Computed values

compound, symmetry, case, functional, result
Ag4Br3Cl, Pm-3m, "neutral Br interstitial, 32-atom cell", DFT-PBE, maximum change in position of a host atom 0.967 Å
Ge2Sn, "P3m1, No. 156", "Al substitutional on Ge (Al_Ge) (next to 4 Sn), 1 in 16", DFT-r2SCAN, energy of substitution 0.44 eV
O6RuSr2Ti, "I4/m, No. 87", -, DFT (LDA), average DOS within approximately ±0.4 eV of the Fermi level 0.462 states/eV per atom; spin polarisation of the electronic states near the Fermi level -5.17 %; largest atomic spin magnetic moment 0.359 Bohr magnetons
Co4MgO8, "R3m, No. 160", -, DFT-PBEsol, largest atomic spin magnetic moment 2.538 Bohr magnetons
(110) Heusler Fe2SnTi surface, -, 4.2 Å film, DFT (LDA), average DOS within approximately ±0.2 eV of the Fermi level 1.204 states/eV per atom; spin polarisation of the electronic states near the Fermi level -56.50 %; largest atomic spin magnetic moment 1.063 Bohr magnetons
RuO2, P42/mnm, "(100) surface, 8.9 Å film", SevenNet-l3i5 (machine-learned potential), surface energy σ 1.42 J/m²
Bi5SbTe9, "Cm, No. 8", "2D sheet, 1 layer", HSE06@PBE, ionization potential 5.51 eV
Ni4Al3In, Im-3m, -, LAK, average DOS within approximately ±0.4 eV of the Fermi level 0.471 states/eV per atom
ordered Ga0.75Al0.25As0.125P0.625Sb0.25, "Pm, No. 6", -, PET-OMAD-S (machine-learned potential), bulk modulus 68 GPa
(101) BeTa2 surface, "I4/mcm, No. 140", 7.5 Å film, DFT-PBEsol, work function Φ 4.13 eV
(100) MoTi surface, "Cmmm, No. 65", 9.5 Å film, SevenNet-l3i5 (machine-learned potential), surface energy σ 2.13 J/m²
Cl3K2Na, "P-3m1, No. 164", "Se substitutional on Cl (Se_Cl) (next to 6 K), 1 in 12", SevenNet-l3i5 (machine-learned potential), energy of substitution 3.15 eV